Computed values

According to r2SCAN+rVV10, the etch step (*O)SnF3 + HCl(g) → *OH + SnClF3(g) (HCl breaking the last Sn-O back bond; once the site has reacted with 2 HF; Sn in place of the reacting Si atom; the site also has a dative bond to *OH) on hydroxylated α-cristobalite SiO₂(101) (4.9 OH/nm², single silanols) (1.63 nm² cell) (remark: the saddle covers only part of the step) has a change in the cell's outward dipole (at the transition state, from the surface before the step) of 0.02 e Å.

According to r2SCAN+rVV10, the reaction Si-H* + GaEt3 → Si-GaEt2* + C2H6 (ligand exchange on a hydrogen-ended surface) on H-terminated Si(100)-(2×1) with one H per dimer atom (1.18 nm² cell) has a change in the cell's outward dipole (at the transition state, from the surface before the step) of 0.25 e Å, a Hirshfeld charge of the reacting Si atom (at the transition state) of 0.01 e, a Hirshfeld charge of the reacting H atom (at the transition state) of -0.01 e, a Hirshfeld charge of the reacting Ga atom (at the transition state) of 0.34 e, a Hirshfeld charge of the reacting C atom (at the transition state) of -0.13 e and a change in the cell's outward dipole (after the step, with any gaseous product gone, from the surface before the step) of 0.20 e Å.

At the r2SCAN+rVV10 level, the etch step (*N)2(*NH)Si(OH) + HF(g) → (*N)(*NH)SiF(OH) + *NH (HF breaking the Si-N back bond (to *N)) on (0001) face of beta-Si₃N₄ carrying 6.0 OH and 6.0 NH groups per square nanometer (1.50 nm² cell) (remark: the surface is metastable, as it has a lower form) shows a change in the cell's outward dipole (with the products adsorbed, from the surface before the step) of 0.18 e Å.

According to r2SCAN+rVV10, the etch step (*Si)SiF3 + HF(g) → *SiH + SiF4(g) (HF breaking the last Si-Si back bond; once the site has reacted with 2 F2) on Si0.5Ge0.5(100)-(2×1), with one F on each dimer atom (at the Si that starts bonded to F at 1.56, F at 1.58, F at 1.59 and Si at 2.34 Å, whose 2.34 Å bond breaks, 1.22 nm² cell) (remark: may include the relief of strain in an etched pit; one random arrangement of the alloy; other bonds change too) has a change in the cell's outward dipole (after the step, with any gaseous product gone, from the surface before the step) of 0.04 e Å.

At the r2SCAN+rVV10 level, the etch step F2(g) → F (on the site's neighbour Ge and a further Ge) + F (on the site's own Ge), with the surface's Ge-Ge parted (the first reaction of F2 near the Ge-Ge back bond of (*Ge)3GeF) on Ge(111), with one H on each top Ge atom (1.25 nm² cell) shows a change in the cell's outward dipole (with the products adsorbed, from the surface before the step) of -0.19 e Å.